Simulation summary

With r2SCAN on r2SCAN+rVV10 geometries, we obtain for a surface Mg atom (bonded to 5 O, and to Cl of the adsorbate; 0.1 Å above the adsorbate-free surface's top heavy atom) beside intact adsorbed MoO2Cl2 on clean MgO(100) (adsorbate coverage of 0.71 per nm²) (remark: a bond of the surface opens) a Bader charge of Mg (ground state) of 1.68 e and a Bader charge of Mg (with the core hole, counting its charge) of 2.27 e.